Calculated properties

1. MgAlSiN3 [Cc, #9]: HSE theoretical band gap 5.50 eV
2. CuMg8Hg2MoTe12 [P1]: HSE theoretical band gap 0.98 eV
3. Ag2CdGeSeS3 [Pc, #7]: DD-RSH-CAM with spin-orbit coupling theoretical band gap 2.22 eV
4. Mg24Zn7GeO32 [Pm-3m, #221]: r²SCAN theoretical band gap 2.60 eV
5. LuTiO3 [Cc, #9]: r²SCAN theoretical band gap 0.15 eV
6. LaAs2P3 [P21/m]: HSE theoretical band gap 0.09 eV
7. TaMoAs [P4/nmm, #129]: r²SCAN+rVV10 theoretical band gap 0.00 eV
8. M'-type LuTaO4: HSE theoretical band gap 5.79 eV
9. Nb3Ag [Pm-3n, #223]: r²SCAN theoretical band gap 0.00 eV [lab value: Nb3Ag (phase not stated): band gap = 0 eV (a metal, no gap)]
10. hexagonal ZnTiO3, start: r²SCAN: GW (G₀W₀@r²SCAN) theoretical band gap 5.12 eV [lab value: band gap = 3.1 eV]
11. KBa6GdZr2Ti6O24 [Cm, #8]: HSE theoretical band gap 3.93 eV
12. Cu12Ga5Al7S24 [P1, #1]: HSE theoretical band gap 2.79 eV
13. Cd4Ta3SbO14 [R-3m, #166]: HSE theoretical band gap 3.62 eV
14. LiTlBa2Mg4W2O8(PO4)4 [C2]: HSE theoretical band gap 3.65 eV
15. K2Mg3Mo6O16 [P-3m1]: HSE theoretical band gap 2.82 eV
16. HfZrPd2Au4 [P2/c, #13]: r²SCAN theoretical band gap 0.00 eV
17. CaSi2O5 [Pnma, #62]: r²SCAN+rVV10 theoretical band gap 5.26 eV
18. Cd30SnSe16S16 [Cm, #8]: HSE theoretical band gap 1.42 eV
19. AlPO4 [P-42_1c, #114]: HSE theoretical band gap 7.30 eV [lab value: AlPO4 (phase not stated): optical gap = 8.1 eV]
20. Ba15V32Sb2O83(SeO3)15 [Pm]: HSE theoretical band gap 1.71 eV
21. RaTiO3 [Pbcm, #57]: HSE theoretical band gap 5.54 eV
22. KCu3Zr2O6 [C2/m]: HSEsol theoretical band gap 3.56 eV
23. Zr7AgGa2 [P4/mmm, #123]: GGA-PBEsol theoretical band gap 0.00 eV
24. Na7O3(OH) [Cmc21]: HSE theoretical band gap 3.59 eV